First-principles data

Bis(cyclopentadienyl)cobalt adsorbed on TiN(111) with a full monolayer of O at the next-layer N lattice sites and 1/3 ML H bonded to O (supercell area of 0.93 nm²) was studied in r2SCAN+rVV10, where its shortest adsorbate–surface Co–H distance (Co of the adsorbate, H of the surface) equals 2.75 Å and its net Bader charge on the adsorbed molecule equals 0.21 e.